First-principles data

compound, space group, case, functional, calculated energy band gap [eV]
CoNi2Al2, -, "(10-11)-oriented film, film thickness ~9 Å, plane indexed on the ordered lattice, Cu replacing the outermost Al atoms", HSE06, 0.00
TaNb3C2(100) surface, "Pmn21, #31", 9.2 Å thick film, HSE06, 0.00
CsCl2, "I4/mmm, #139", -, HSE12s, 4.24
Mo4ReS8Se2, "Cm, #8", -, HSE03, 0.00
Au2In(100) surface, "Cmc21, #36", 8.8 Å thick film, r2SCAN, 0.00
VPd2Zn(110) surface, "P4/mmm, #123", 5.8 Å thick film, HSE03, 0.00
CrFePd2Pt4, "P4/mmm, #123", -, PBEsol, 0.00
Ba2ThCu2Se5, "C2/m, #12", -, HSEsol, 1.51